First-principles data

According to PBE0-D3(BJ)/SMD//B3LYP-D4, Zr-O bond breaking by HF(aq) in ZrO$_{2}$ modeled as a Zr(OH)$_{3}$-OZr(OH)$_{3}$ cluster (microsolvated with 1 extra explicit H₂O, c(etchant) = 1 mol L⁻¹, new group adds to the metal first) (remark: this method missed its lab check; the change with temperature is unreliable; rough, as its top isn't a saddle; the metal has fewer neighbors than in many solids, so may react far more easily than its film; the metal may hold too few waters; ωB97M-V's barriers on metals are below measured ones; forms with a further bridge, which can be much lower, were left out) has a log10 of the pseudo-first-order Eyring rate constant per bond in s⁻¹ at 80 °C and 1 mol/L etchant of 5.6.

At the r2SCAN + T-matrix and Boltzmann transport level, a Fe-for-Ga substitution in rhombohedral indium gallium zinc oxide in #160 (ordered cell, 1 × 10²⁰ defects per cm³, each with charge +1 and 4 unpaired electrons, no phonon scattering by free carriers) (remark: this method missed its lab check on dopants that give free carriers; leaves out scattering by the defect's spin or reorientation; the change in the bonds probably reaches beyond the atoms calculated; the real, disordered material conducts heat much less well) shows an average defect scattering rate of 1.5 THz phonons from mass contrast alone of 0.021 ns⁻¹.

At the HSE06 level, a Sc-for-Al substitution complexed with a N vacancy defect in wurtzite aluminum nitride (charge 0, spin 1/2, about Cs symmetry, nucleus: Sc with 4 N at 2.08 to 2.88 Å, part of the defect and with the most spin) (remark: not checked against measurements) shows a C$_{Q}$(⁴⁵Sc) of 26.8 MHz and a quadrupole asymmetry parameter of 0.14.

At the HISS level, C on O's site next to P on Si's site in α-quartz SiO2 in P3221 (net spin 2 μB at charge +1 and 1 μB at charge 0) (remark: such barriers missed their lab check, and real ones can be far lower) shows a non-radiative electron-capture barrier by Marcus theory, starting from charge state +1 of 2.25 eV, a ΔE$_{b}$ for hole capture, q = 0 (classical, from potential energy curves along the configuration coordinate) of 1.42 eV and a non-radiative hole-capture barrier by Marcus theory, starting from charge state 0 of 1.24 eV.